Simulation summary

We ran vdW-DF-C09 on the (110) surface of Ti₄MoCo₃ [P4/mmm] (thickness t = 10.7 Å) and found that its work function Φ is 3.94 eV.

We ran r²SCAN on the (112̄0) surface of ScCuSe₂ [P3m1] (thickness t = 3.9 Å) and found that its E_surf is 0.44 J/m^2.

We ran r²SCAN on the (111) surface of Ni₈N [Fm3̄m] (thickness t = 4.1 Å) and found that its work function Φ is 5.14 eV.

We ran HSE12s on a Se_Ge center (6-fold site) in titanite-type CaGe₂O₅ [C2/c] (sublattice concentration 1/8) and found that its theoretical largest gap near EF is 4.107 eV and its theoretical highest occupied to lowest unoccupied eigenvalue gap is 4.107 eV.

When a neutral Te-on-Ga antisite in AgGaTe2 [R3m] (28-atom cell) is calculated with r²SCAN (remark: doubtful: the average over energy may be far from the value at the Fermi level itself, and can even change the other way), the N(E) within ~0.4 eV of EF is 0.216 states/eV per atom.

We ran LDA on a Cd_Na center (5-fold site) in Na₂MnP₂O₇ [P1̄] (sublattice concentration 1/8) (remark: doubtful: the moment doesn't fit the electron count, so bands are partly filled on this k-mesh) and found that its total spin moment ms of the cell is 20.05 μ_B and its largest atomic spin magnetic moment is 4.828 μ_B.

When a Pt_Fe center (site 1 of 3) in Fe₇Co [I4/mmm] (sublattice concentration 1/28) is calculated with GGA-PBEsol, the substitution energy E_sub is -0.08 eV.

When PtCu2Ag3 [Cm] is calculated with GGA-PBEsol, the E_form is 0.03 eV per atom.

When CoGe₂ [C2/m] is calculated with PET-OMat-S (machine-learned potential), the E_form is -0.13 eV per atom.

We ran GGA-PBEsol on a V_Au× center (10-fold site) in Au₆Cu [P4/mmm] (supercell size: 28 atoms, chemical potential limit: Cu-rich) and found that its formation enthalpy is 1.13 eV.

We ran LDA on Zn substituting for Si (4-fold site) in Mo2CoNiSi2 [R3m] (1 in 8) (remark: doubtful: it includes the strain energy of another functional's geometry) and found that its substitution energy E_sub is 0.70 eV.

When a neutral H interstitial in ScAl5N6 [P-4m2] (48-atom cell) is calculated with HSE, the theoretical largest gap near EF is 3.258 eV and the theoretical highest occupied to lowest unoccupied eigenvalue gap is 0.000 eV.

When Ca₂MgTeS₂ [Immm] is calculated with DSH, the median optical transition energy is 7.163 eV.

We ran HSE on the (110) surface of RhZnSb [F4̄3m] (thickness t = 8.6 Å) and found that its N(E) within ~0.2 eV of EF is 0.449 states/eV per atom.

When Ca₂NiCu [R3m] is calculated with WC (remark: doubtful), the average Fermi velocity is 4.060 10⁵ m/s.

We ran HSE on a Sb_Si center (site 4 of 4) in Sn₄Si₄CGe₇ [P1] (sublattice concentration 1/8) and found that its substitution energy E_sub is 0.73 eV.

We ran HSE on the (11-20) surface of SrCuBi [P63/mmc] (6.9 Å film) and found that its conduction band minimum below the vacuum level is 3.53 eV.

When a Kᵢ× center in KFeMo₂O₈ [P3̄m1] (calculated in a cell of 36 atoms) is calculated with vdW-DF2 (remark: doubtful: the result may have an error that comes from the set-up or the analysis), the theoretical largest gap near EF is 0.901 eV.

When Y₆CSe₃S₂ [C2/m] is calculated with PET-MAD-S 1.6 (machine-learned potential), the lowest zone-center optical phonon frequency (negative if imaginary) is 98.16 1/cm.

We ran r²SCAN on the (100) surface of GdCuGa₃ [I4mm] (thickness t = 8.2 Å) and found that its net spin moment is 1.44 μB/atom.

We ran HISS on the (100) surface of Co₂Ge₃O₈ [C2/m] (thickness t = 14.3 Å) and found that its theoretical band gap Eg is 4.86 eV.

When a V_O× center (site 1 of 8) in CdZnGeO₄ [Cm] (calculated in a cell of 28 atoms) is calculated with r²SCAN, the avg. 1NN radial relaxation around the defect (+ outward, − inward) is 0.018 angstrom and the largest displacement magnitude among host-lattice atoms is 0.307 angstrom.

When Ta4V2Si5 [C2/c] is calculated with r2SCAN+SOC, the N(E) within ~0.4 eV of EF is 0.505 states/eV per atom.

We ran HSE on the (110) surface of MnFe₂Ge [F4̄3m] (thickness t = 4.0 Å) and found that its net spin moment is 2.48 μB/atom.